Task: estimate the r²SCAN+rVV10 result for a surface Ru atom (bonded to 9 Ru, and to C of the adsorbate; 1.1 Å below the adsorbate-free surface's top heavy atom) beside reacted GaEt3 (split into C4H10Ga (on Ru) and C2H5 (on Ru)) on Ru(0001), with a quarter layer of O in hcp hollows (2×2) (coverage 0.99 per nm²) (remark: other products may be lower).
Answer: min. Ru-Ru bond distance 2.59 Å, maximum bond distance r_max(Ru–Ru) 2.71 Å and Ru–C(ads) bond length 2.16 Å